When F on O's site next to a vacancy of O in monoclinic HfO2 (space group P21/c) (charge -2, spin 1/2, on the O site with 4 Hf at a mean 2.20 Å and the O site with 3 Hf at a mean 2.08 Å, about C1 symmetry, nucleus: F with 3 Hf at 2.11 to 2.25 Å, part of the defect, 3.77 Å from the atom with the most spin) is calculated with HSE06 (remark: in a test radical the isotropic part was over 25% off the all-electron value), the principal ¹⁹F hyperfine value (smallest in size) is 0.22 MHz, the principal ¹⁹F hyperfine value (middle in size) is 3.64 MHz, the principal ¹⁹F hyperfine value (largest in size) is 6.22 MHz and the core-polarization part of the isotropic ¹⁹F hyperfine coupling is 0.13 MHz.
We ran HSE06 on the (F_C + v_C) complex in 4H-carborundum (4H polytype, charge +2, spin 1/2, on the quasi-cubic site of C and the quasi-cubic site of C, about C1 symmetry, nucleus: F with 2 Si at 1.88 to 1.90 Å, part of the defect, 3.73 Å from the atom with the most spin) (remark: rough, as it's sensitive to the k-mesh; in a test radical the isotropic part was over 25% off the all-electron value) and found that its principal ¹⁹F hyperfine value (smallest in size) is -32.3 MHz, its principal ¹⁹F hyperfine value (middle in size) is -35.5 MHz, its principal ¹⁹F hyperfine value (largest in size) is -37.7 MHz and its core-polarization part of the isotropic ¹⁹F hyperfine coupling is -0.11 MHz.
When the (F_O + F_i) complex in InGaZnO4 (indium gallium zinc oxide) (space group P2/m, #10) (Ga and Zn ordered in rows, charge +2, spin 1, on the O site with 2 Ga and 2 Zn at a mean 1.99 Å, about C1 symmetry, nucleus: F with 1 Ga at 1.84 Å, part of the defect, 5.86 Å from the atom with the most spin) is calculated with HSE06 (remark: the defect's images may have set the spin's place; in a test radical the isotropic part was over 25% off the all-electron value), the principal ¹⁹F hyperfine value (smallest in size) is -0.28 MHz, the principal ¹⁹F hyperfine value (middle in size) is 0.47 MHz, the principal ¹⁹F hyperfine value (largest in size) is -1.95 MHz and the core-polarization part of the isotropic ¹⁹F hyperfine coupling is -0.57 MHz.